Computed values

PBEsol predicts that FePtNi2 (Pmma, no. 51) ((100) plane strained biaxially by +1.5%) has a net magnetic moment of 1.19 μB/atom.